DFT results

* ZrSi₅N₈ in R-3m: GFN1-xTB (tight binding) (remark: doubtful) effective mass of electrons 2.59 m_0
* In₃Pd₅ in Pbam, (010) biaxial strain, ε = +0.5%: PET-OMat-S (machine-learned potential) elastic strain energy 0.499 meV/atom, mean in-plane normal stress in the tension-positive convention 0.911 GPa
* Ag₂ScAu in Fm-3m, in the unit cell of AuScZn₂: PET-MAD-S 1.6 (machine-learned potential) (remark: without LO-TO splitting) highest-frequency Γ mode without LO–TO splitting 242 cm⁻¹
* AlIn₂As₂Sb in P3m1, at 3 gigapascals: DFT (LDA) (remark: without LO-TO splitting) highest-frequency Γ mode without LO–TO splitting 327 cm⁻¹
* AgCo in Pm-3m: DFT-r2SCAN (remark: doubtful: it includes the strain energy of another functional's geometry) energy per atom referenced to the Cmmm structure 150.8 meV/atom
* SnSi₂O₆ in C2: DFT-PBEsol shortest O–neighbor distance in the first coordination shell 1.631 angstrom, longest O bond length in the first coordination shell 1.648 angstrom
* PbAgAu₄La₂ in R-3m: optB86b-vdW (remark: doubtful: it includes the strain energy of another functional's geometry) formation energy -0.6 eV per atom
* In₇P₆As in Cm: PET-MAD-S 1.6 (machine-learned potential) lowest ω_opt(Γ) (< 0 if imaginary) 50.31 cm⁻¹
* VTi₃O₈ in Cm: MACE-MPA-0 (machine-learned potential) V/N 12 Å^3/atom
* Zr₃HfO₈ in P-4m2: MACE-MPA-0 (machine-learned potential) V/N 12 Å^3/atom
* Ga₄TeSe₂S in P3m1, P3m1 atomic arrangement with 12% mixed pairs: PET-MAD-S 1.6 (machine-learned potential) (remark: doubtful: it includes the strain energy of another functional's geometry) formation energy -0.6 eV per atom
* CrNb₂N₃ in P-6m2: DFT-PBEsol density of states N(E) averaged over approximately E_F ± 0.4 eV 0.475 states/eV per atom, degree of spin polarisation around E_F 23.25 %, maximum local spin moment 1.224 μ_B
* Cd₂SeTe in P3m1: DFT-PBE lattice parameter a 4.536 angstrom, c-axis lattice parameter 7.424 angstrom, calculated density 5.416 g/cm^3, ⟨d_NN⟩ 2.734 angstrom
* V₇Ta₃Si₆ in P-62m: DFT-PBEsol calculated density 8.060 g/cm^3, ⟨d_NN⟩ 2.483 angstrom, lattice parameter a 7.232 angstrom, c-axis lattice parameter 4.858 angstrom, ⟨d⟩ from the Si site to its 11 NNs 2.611 angstrom
* barium iron niobate in I4/mmm: PBE+U (remark: doubtful: it includes the strain energy of another functional's geometry) relative energy taking the P4/mmm atomic ordering with 33% unlike-species pairs as zero -47.97 meV/atom
* Ga6Al2PAs7 in P3m1: MACE-MPA-0 (machine-learned potential) C44 27.72 GPa, ν_VRH 0.298, Vickers hardness (empirical model) 5.097 GPa, isotropic aggregate V_P 5.060 km/s, v_t (polycrystal) 2.715 km/s, Debye temperature Θ_D from the average sound velocity 316.1 K